Computed values

## trigonal In5AlAs6 (space group P3m1, trigonal)
LDA results
computed band gap: 0.00 eV